First-principles data

Q: What does TASK give for a near-interface V_As plus H for Al<sub>2</sub>O<sub>3</sub> on In-terminated InAs(001) (2.0 Å beneath interface 1 in InAs, upper cation-terminated (001) InAs–Al<sub>2</sub>O<sub>3</sub> interface) (remark: one site in one model; one charge is only metastable; includes a wider rearrangement of the stack; its depth differs with its charge; the same calculation in HSE06 missed its lab check)?
A: The transition level above valence band of InAs (+2/+1) is 0.81 eV, the transition level above valence band of InAs (+1/0) is -0.06 eV and the transition level above valence band of InAs (0/-1) is 1.24 eV.

Task: estimate the TASK result for In on As's site near the interface of HfO2 on In-terminated InAs(001) (5.0 Å into the InAs from interface 2, the lower cation-terminated (001) face of InAs against HfO2, at a site bonded to 4 In) (remark: one site in one model; one charge is only metastable; includes a wider rearrangement of the stack; its depth differs with its charge; the same calculation in HSE06 missed its lab check).
Answer: transition level above valence band of InAs (+4/+3) -0.08 eV and transition level above valence band of InAs (+4/+1) -0.25 eV